1. tetragonal RuTiO4 in P-42_1m, +1% axial strain in the [001] direction: SevenNet-0 (machine-learned potential) energy relative to the unstrained cell 0.612 meV/atom, uniaxial stress, positive in tension 1.770 GPa
2. alpha-Sn in Fd-3m, -1.6% uniaxial strain along [001]: PET-OMAD-S (machine-learned potential) energy relative to the unstrained cell 0.970 meV/atom, uniaxial stress, positive in tension -0.537 GPa
3. theta-Al2O3 in C2/m, +4.5% shear strain between [010] and [100]: DFT (LDA) energy relative to the unstrained cell 7.145 meV/atom, shear stress 5.486 GPa
4. monoclinic Sn2Cu2AuAg3 in Pm, +3% isotropic strain within the (010) plane: PW91 (remark: doubtful) energy relative to the unstrained cell 8.437 meV/atom
5. Ba2LaCu3O7 in Pmmm, -1.5% biaxial strain in the (001) plane: DFT-PBE energy relative to the unstrained cell 5.075 meV/atom, mean in-plane stress, positive in tension -3.836 GPa
6. rhombohedral ordered Cs2Hf0.5Zr0.5I6 in R-3m, -1% isotropic strain within the (10-10) plane: DFT-PBEsol energy relative to the unstrained cell 0.623 meV/atom, mean in-plane stress, positive in tension -0.237 GPa
7. orthorhombic In3NAs2 in Imm2, +2% isotropic strain within the (001) plane: DFT-PBEsol energy relative to the unstrained cell 4.244 meV/atom, mean in-plane stress, positive in tension 1.514 GPa
8. Sn2SiGeO8 in Immm, -2.25% biaxial strain in the (001) plane: rigid-ion Morse (force field) energy relative to the unstrained cell 23.49 meV/atom, mean in-plane stress, positive in tension -16.91 GPa
9. CoPt3Al6 in P3m1, +2.4% biaxial strain in the (0001) plane: EAM (force field) energy relative to the unstrained cell 7.292 meV/atom, mean in-plane stress, positive in tension 2.863 GPa
10. tetragonal VGaMg2P4 in I-4, +1% isotropic strain within the (100) plane: PET-OMAD-S (machine-learned potential) energy relative to the unstrained cell 0.869 meV/atom, mean in-plane stress, positive in tension 0.635 GPa
11. rhombohedral Al10CoMo in R-3, -1% axial strain in the [1-100] direction: EAM (force field) energy relative to the unstrained cell 0.519 meV/atom, uniaxial stress, positive in tension -1.034 GPa
12. tetragonal SnTiBa2O6 in P4/mmm, -0.75% isotropic strain within the (001) plane: DFT (LDA) energy relative to the unstrained cell 1.684 meV/atom, mean in-plane stress, positive in tension -2.857 GPa
13. In2O3 in P3121, +0.5% biaxial strain in the (11-20) plane: DFT-PBEsol energy relative to the unstrained cell 0.374 meV/atom, mean in-plane stress, positive in tension 1.214 GPa
14. orthorhombic Sr3P4 in Fdd2, +1.5% axial strain in the [001] direction: DFT-PBEsol energy relative to the unstrained cell 1.188 meV/atom, uniaxial stress, positive in tension 1.088 GPa
15. tetragonal ordered Ba0.5Sr0.5TiO3 in P4/mmm, -0.8% axial strain in the [001] direction: AM05 energy relative to the unstrained cell 0.689 meV/atom, uniaxial stress, positive in tension -2.286 GPa
16. tetragonal GaCuBaP2 in I-4m2, +1% strain along the [100] axis, no transverse cell relaxation: DFT-PBEsol energy relative to the unstrained cell 0.628 meV/atom
17. hexagonal AlTa3C2 in P6_3/mmc, -2.25% (0001) biaxial strain, out-of-plane dimension fixed: PET-OMAD-S (machine-learned potential) energy relative to the unstrained cell 21.20 meV/atom, mean in-plane stress, positive in tension -12.32 GPa
18. Na5NiSO2 in P4/mmm, +1% biaxial strain in the (100) plane: MACE-MPA-0 (machine-learned potential) energy relative to the unstrained cell 0.956 meV/atom, mean in-plane stress, positive in tension 0.749 GPa
19. trigonal Zn3CdMg2O6 in P3m1, +2% isotropic strain within the (11-20) plane: DFT-PBE energy relative to the unstrained cell 6.807 meV/atom, mean in-plane stress, positive in tension 5.275 GPa
20. orthorhombic PdCo4 in Cmcm, -3% axial strain in the [100] direction: MEAM (force field) energy relative to the unstrained cell 11.79 meV/atom, uniaxial stress, positive in tension -10.92 GPa
21. HFeSe2 in Pnnm, -1% biaxial strain in the (001) plane: PET-OMat-S (machine-learned potential) energy relative to the unstrained cell 2.450 meV/atom, mean in-plane stress, positive in tension -2.869 GPa
22. orthorhombic ZnPdPtCo in Pmm2, +2% isotropic strain within the (100) plane: optB88-vdW (remark: doubtful: it includes the strain energy of another functional's geometry) energy relative to the unstrained cell 11.07 meV/atom
23. SiGe in R3m, +1% biaxial strain in the (11-20) plane, other dimensions held: PET-OMat-S (machine-learned potential) energy relative to the unstrained cell 2.364 meV/atom, mean in-plane stress, positive in tension 1.724 GPa
24. orthorhombic ordered CsAuI1.5Cl1.5 in Fmm2, -1.2% axial strain in the [001] direction: DFT-PBE energy relative to the unstrained cell 0.307 meV/atom, uniaxial stress, positive in tension -0.211 GPa
25. orthorhombic CrV3O8 in Cmmm, +0.5% isotropic strain within the (001) plane: revPBE (remark: doubtful: it includes the strain energy of another functional's geometry) energy relative to the unstrained cell -2.861 meV/atom
26. rhombohedral CoMnC2O6 in R-3, -2.25% isotropic strain within the (0001) plane: PET-OMat-S (machine-learned potential) energy relative to the unstrained cell 7.961 meV/atom, mean in-plane stress, positive in tension -5.644 GPa
27. monoclinic SiO2 in C2/c, -2.25% isotropic strain within the (001) plane: non-SCC DFTB (tight binding) energy relative to the unstrained cell 3.135 meV/atom, mean in-plane stress, positive in tension -1.597 GPa
28. tetragonal Bi6YNa in P4/mmm, +2.25% strain along the [001] axis, no transverse cell relaxation: PET-OMAD-S (machine-learned potential) energy relative to the unstrained cell 2.742 meV/atom, uniaxial stress, positive in tension 1.311 GPa
29. Cd5S2SeTe2 in R3m, -2.25% uniaxial strain along [0001], other dimensions held: DFT-PBEsol energy relative to the unstrained cell 3.729 meV/atom, uniaxial stress, positive in tension -1.841 GPa
30. hexagonal ordered Si0.25Ge0.75 in P-6m2, +1% axial strain in the [1-100] direction: DFT-PBEsol energy relative to the unstrained cell 0.945 meV/atom, uniaxial stress, positive in tension 1.379 GPa
31. orthorhombic Ta2O5 in Pmmn, -2.25% isotropic strain within the (100) plane: PET-OMAD-S (machine-learned potential) (remark: doubtful) energy relative to the unstrained cell 21.36 meV/atom, mean in-plane stress, positive in tension -11.04 GPa
32. monoclinic Ta2AlLaS8 in Cm, -3% isotropic strain within the (001) plane: RPBE (remark: doubtful: it includes the strain energy of another functional's geometry) energy relative to the unstrained cell 20.87 meV/atom